Computed values

DFT (r2SCAN) gives 4H-SiC (P63mc) doped with phosphorus to 1.3×10²¹ cm⁻³ (2.78% of the carbon sites) (ordered neutral h-site dopants, 4 Si neighbors, undoped-host lattice (r2SCAN), site sym. 3m, w/o SOC) (remark: not checked against measurements) a calculated bandgap of the undoped material of 2.605 eV.

HSE06 on r2SCAN geometries predicts that Ge (Fd-3m) with Bi on 0.781% of the Ge sites (3.4×10²⁰ cm⁻³) (periodic array of neutral dopants, at the undoped r2SCAN lattice, no spin-orbit coupling, conduction band edge taken at L) (remark: not checked against measurements; the band edge that is followed isn't the host's outermost in this method) has a calculated bandgap of the undoped material of 0.736 eV.